Hf3TiVN5 in R3m, neutral hafnium-site vacancy (v_{Hf}) (site 2 of 3), vs. pure elements, 40 atoms/cell by PBEsol => defect formation energy 2.40 eV
La2Pd5Si2 in P4/mmm, neutral palladium-site vacancy (VPd) (12-fold site), vs. pure elements, 36 atoms/cell by r²SCAN => defect formation energy 1.53 eV
Cd7HgS4Se4 in P1, neutral selenium-site vacancy (VSe) (site 2 of 4), vs. pure elements, 32 atoms/cell by PET-MAD-S 1.6 (machine-learned potential) => defect formation energy 2.98 eV
RbCaH6N3 in C2/c, neutral hydrogen-site vacancy (VH) (site 2 of 3), vs. pure elements, 44 atoms/cell by PBEsol => defect formation energy 2.49 eV
Pt6AuIn in P4/mmm, neutral antisite platinum on the indium sublattice (PtIn), vs. pure elements, 32 atoms/cell by PBEsol => defect formation energy 1.27 eV
AgGeTaO5 in C2/c, neutral hydrogen interstitial (H_{i}), vs. pure elements, 32 atoms/cell by optPBE-vdW (remark: doubtful: it includes the strain energy of another functional's geometry) => defect formation energy 1.50 eV
BaCaLa2Rh in P4/mmm, neutral oxygen interstitial (O_{i}), vs. pure elements, 30 atoms/cell by HSE06 (remark: doubtful: it includes the strain energy of another functional's geometry) => defect formation energy -5.13 eV
Pt2Cu2Al in R-3m, neutral Cu-on-Al antisite, 35-atom cell, from the pure elements by HSE06 (remark: doubtful: it includes the strain energy of another functional's geometry) => defect formation energy -0.18 eV